DFT results

HSE06 predicts that Al₂Sc₂AsS₃ in Imm2 has an enthalpy of formation of -1.15 eV/atom. HISS gives Zr₂Hf₄Mg₃ in P-1 (external pressure of 3 GPa) a density of states N(E) averaged over approximately EF ± 0.2 eV of 0.370 states/eV per atom. MACE-MPA-0 (machine-learned potential) predicts that Mg6PdIn2 in P-62m has an atomic volume of 21.6 Å3/atom. HSE06 predicts that Na4Ba3SrAs4 in P-43m has an atomic volume of 34.0 Å3/atom.